Simulation summary

compound; space group; theory; result
intermetallic Mn₂NiSn₃; Cmmm; r2SCAN; "3d-projected local density of states at the Fermi level per eV per manganese atom 0.76; 3d-projected local density of states at the Fermi level per eV per nickel atom 0.52; 5s-projected local density of states at the Fermi level per eV per tin atom 0.043; 5p-projected local density of states at the Fermi level per eV per tin atom 0.32"
intermetallic V₂Ni₃Rh₃; Pmmm; r2SCAN; "3d-projected local density of states at the Fermi level per eV per vanadium atom 0.99; 3d-projected local density of states at the Fermi level per eV per nickel atom 0.77; 4d-projected local density of states at the Fermi level per eV per rhodium atom 0.46"
Ti₄V₂Al₃N₃ (titanium vanadium aluminum nitride); C2/c; r2SCAN; "3d-projected local density of states at the Fermi level per eV per titanium atom 0.56; 3d-projected local density of states at the Fermi level per eV per vanadium atom 0.90; 3p-projected local density of states at the Fermi level per eV per aluminum atom 0.090; 2p-projected local density of states at the Fermi level per eV per nitrogen atom 0.053"
ScNiRu₂B (scandium nickel ruthenium boride); P4/mmm; r2SCAN; "3d-projected local density of states at the Fermi level per eV per scandium atom 0.073; 3d-projected local density of states at the Fermi level per eV per nickel atom 0.62; 4d-projected local density of states at the Fermi level per eV per ruthenium atom 1.00; 2p-projected local density of states at the Fermi level per eV per boron atom 0.034"
intermetallic La₂TiPt₄Ga₃; P4̄m2; r2SCAN; "5d-projected local density of states at the Fermi level per eV per lanthanum atom 0.75; 4f-projected local density of states at the Fermi level per eV per lanthanum atom 0.094; 3d-projected local density of states at the Fermi level per eV per titanium atom 0.94; 5d-projected local density of states at the Fermi level per eV per platinum atom 0.44; 4s-projected local density of states at the Fermi level per eV per gallium atom 0.051; 4p-projected local density of states at the Fermi level per eV per gallium atom 0.50"
intermetallic ZrRuZn₁₁; C2/m; r2SCAN; "4d-projected local density of states at the Fermi level per eV per zirconium atom 1.36; 4d-projected local density of states at the Fermi level per eV per ruthenium atom 0.98; 3d-projected local density of states at the Fermi level per eV per zinc atom 0.011"
Nb2Fe3Pt4; C2/m; r2SCAN; "4d-projected local density of states at the Fermi level per eV per niobium atom 0.78; 3d-projected local density of states at the Fermi level per eV per iron atom 0.70; 5d-projected local density of states at the Fermi level per eV per platinum atom 0.26"
Y2Ru3Si5; P4/mnc; r2SCAN; "4d-projected local density of states at the Fermi level per eV per yttrium atom 0.28; 4d-projected local density of states at the Fermi level per eV per ruthenium atom 0.33; 3p-projected local density of states at the Fermi level per eV per silicon atom 0.13"
BaAg2Sn; R-3m; r2SCAN; "5d-projected local density of states at the Fermi level per eV per barium atom 0.48; 4d-projected local density of states at the Fermi level per eV per silver atom 0.034; 5s-projected local density of states at the Fermi level per eV per tin atom 0.039; 5p-projected local density of states at the Fermi level per eV per tin atom 0.31"
Sr₃Mn₂IrO₉ (strontium manganese iridium oxide); P3̄m1; r2SCAN+U; "4d-projected local density of states at the Fermi level per eV per strontium atom 0.051; 3d-projected local density of states at the Fermi level per eV per manganese atom 0.31; 5d-projected local density of states at the Fermi level per eV per iridium atom 1.68; 2p-projected local density of states at the Fermi level per eV per oxygen atom 0.18"
intermetallic Ca₂In₃; Fdd2; r2SCAN; "3d-projected local density of states at the Fermi level per eV per calcium atom 0.34; 5s-projected local density of states at the Fermi level per eV per indium atom 0.035; 5p-projected local density of states at the Fermi level per eV per indium atom 0.36"
intermetallic Y₂Mg₃Ru₂; C2/m; r2SCAN; "4d-projected local density of states at the Fermi level per eV per yttrium atom 0.69; 4d-projected local density of states at the Fermi level per eV per ruthenium atom 0.78"